First-principles data

Within r2SCAN+rVV10//rev-vdW-DF2, an adlayer of MoCp on Mo(111) (1.55 nm² cell) (remark: not checked against measurements; at best metastable in rev-vdW-DF2; a forced packing, past saturation; lies above a mixture of thinner and denser layers in rev-vdW-DF2) is found to have an E_f per adsorbate at 5.2 nm⁻² (average, referenced to Mo(s), CH4(g) and H2(g)) of 5.95 eV.
Within CCSD(T)//PBE0-D3(BJ), the gas-phase reaction Ge(OEt)4 + NH3 → Ge(NH2)(OEt)3 + EtOH (remark: not checked against measurements) is found to have an enthalpy change of the reaction at 298 K of 28.8 kJ/mol.
the reaction N2O* → NO* + N* on Ni(111) was studied in harmonic transition-state theory on RPBE//rev-vdW-DF2, where its log10 of the reverse rate constant in s⁻¹ at 300 °C, per site at unit coverages equals -3.2 and its base-10 logarithm of the reactive sticking coefficient at 300 °C equals -9.3.
Within r2SCAN with HSE06 band edges, Sn on P's site in zinc-blende AlP (F-43m) (remark: this method missed its lab check) is found to have a lowest value of q among the stable charge states of -1 e.
A C atom (in C5H7O2; bonded to H and 2 C) of reacted acetylacetone (enol) (split into C5H7O2 (on Hf) and H (on O)) on hydroxylated monoclinic HfO2 (001) facet with 7.6 μ-OH groups per nm² (coverage 0.95 per nm²) was studied in r2SCAN on r2SCAN+rVV10 geometries (remark: other products may be lower), where its net Bader charge of the carbon atom in the ground state equals 0.07 e, its q_Bader(C) with the core hole (hole charge included) equals -1.26 e and its adsorbate's uptake of Bader electrons in response to core ionisation (overstates the charge transfer) equals 0.13.
Within transition-state theory on r2SCAN+rVV10, the reaction [C4H10O3P]H* + Mo(NtBu)2(NMe2)2 → [C4H10O3P]Mo(NtBu)2(NMe2)* + HNMe2 (Mo(NtBu)2(NMe2)2 = bis(tert-butylimido)bis(dimethylamido)molybdenum) at a full inhibitor layer of butylphosphonic acid (bound by BuPO3H2 → PC4H10O3* + ½ H2; 5.4 per nm²) on W (110), bare (1.48 nm² cell, gas at 10 Pa) (remark: not checked against measurements; from a constrained structure, not a true saddle; the final products' energy is unknown; with estimated vibrations) is found to have a log10 of the site-normalised net rate (s⁻¹) at 150 °C, parallel reactions not considered of -62.2, a log10 of the site-normalised net rate (s⁻¹) at 250 °C, parallel reactions not considered of -51.6 and a log10 of the site-normalised net rate (s⁻¹) at 350 °C, parallel reactions not considered of -44.4.
Within rev-vdW-DF2, a subsurface O interstitial in NiSi(111) (Ni/Si termination) (axes b < a < c, the most weakly bound atom of an adsorbed layer of 10.4 O atoms/nm² (8 per cell), with the others left on the surface, most stable site 2.15 to 4.3 Å deep) (remark: the layer reconstructs the surface, and other reconstructions may be lower) is found to have a Δr_max of the host atoms (due to all O in the cell) of 2.01 Å and an energy needed to deform the host lattice to accommodate all O atoms in the cell of 6.26 eV.
A W_In center in monoclinic InGaZnO4 (P2/m, monoclinic) (with its cations ordered, on the In site with 6 O neighbours at a mean 2.19 Å, net spin 0 μB at charge +3 and 1 μB at charge +2) was studied in r2SCAN (remark: this method missed its lab check), where its (3+/2+) level relative to the valence band maximum equals 1.26 eV and its (3+/2+) level's depth below the conduction band minimum equals 0.53 eV.
6-atom Co cluster on the Al(111) surface was studied in r2SCAN+rVV10 (remark: this method missed its lab check; reactions weren't searched for, so a lower one may exist), where its energy difference E(surface bonds broken) − E(lowest intact form) equals -3.06 eV.
Y2CH2 (P-3m1) (r2SCAN structure) was studied in LAK (remark: its Fermi surface is small, so slight doping could change this greatly), where its ρ₀λ product along a (constant mean free path approximation) equals 326 ×10⁻¹⁶ Ω m², its (ρ₀λ)_c, constant mean free path equals 239 ×10⁻¹⁶ Ω m² and its ρ·λ (constant-MFP model, with ρ taken as 3/Tr σ) equals 291 ×10⁻¹⁶ Ω m².
Within transition-state theory on RPBE//r2SCAN+rVV10, the reaction N-AlEt2* + H → N-AlEt* + C2H6 (ligand's removal by a hydrogen atom; following N-H* + AlEt3 → N-AlEt2* + C2H6; the grafted Al is bonded to one N and one NH2 of the surface) on AlN(10-10), with one NH2 on each top Al and one H on each top N (0.93 nm² cell) (remark: not checked against measurements) is found to have a log10 of the reaction rate per free site in s⁻¹ from the gas at 1 Torr and 100 °C of -4.7, a log10 of the reaction rate per free site in s⁻¹ from the gas at 1 Torr and 200 °C of -2.7, a log10 of the reaction rate per free site in s⁻¹ from the gas at 1 Torr and 300 °C of -1.3 and a log10 of the reaction rate per free site in s⁻¹ from the gas at 1 Torr and 400 °C of -0.4.
Within ωB97X-D3(BJ), gaseous IrH(PF3)2⁺ (doublet, cation of: hydridobis(trifluorophosphine)iridium) is found to have a zero-point energy of 0.819 eV.